clean Co(0001), surface Co atom (bonded to 9 Co, and to C of the adsorbate; 0.1 Å above the adsorbate-free surface's top heavy atom; one of 3 alike) beside reacted CF2 (split into CF (on Co) and F (on Co)), coverage = 1.19/nm2 by r²SCAN ΔSCF on r²SCAN+rVV10 geometries (remark: its lab check passed, but had no case like this; other products may be lower; about the mean of a spin-split line) => Co 2p3/2 CLS relative to the substrate component 0.01 eV, initial-state Co 2p3/2 chemical shift referenced to the substrate signal -0.01 eV, final-state relaxation term in BE(Co 2p3/2) − BE(substrate Co 2p3/2) 0.02 eV
amorphous gallium zinc oxide with an atomic Ga:Zn ratio of 2:1, O atom (bonded to 2 Ga and 1 Zn at 1.84 to 1.96 Å), defect-free quenched configuration #7 by r²SCAN with semicore states (remark: such values missed their lab check; a learned potential made the glass; the sign means little, as η is near 1) => oxygen-17 quadrupolar coupling C_Q 3.04 MHz
(111) face of β-PbF<sub>2</sub>, reaction Pb* + PMe3(g) → Pb(PMe3)* at a top Pb atom (originally bonded to 7 F), 1.35 nm^2 surface supercell by ωB97M-V//r²SCAN+rVV10 (remark: not checked against measurements) => ΔE of ligand uptake -0.62 eV
monoclinic hafnium(IV) oxide, defect pair of tungsten replacing hafnium and silicon replacing hafnium, charge +1, spin 1/2, about C1 symmetry, nucleus: Si with 4 O at 1.64 to 1.71 Å, part of the defect, 3.82 Å from the atom with the most spin by HSE => net spin within the atom's Voronoi cell 0.000 electrons